DFT results

Compound  Space group  Case  Method  Magnetization M [μB per atom]
hexagonal Fe$_{2}$Si  P-62m  P = 1.5 GPa  GGA-PBEsol  1.2
trigonal BaRuPtO$_{6}$  P-31c  -  r2SCAN-L  0.2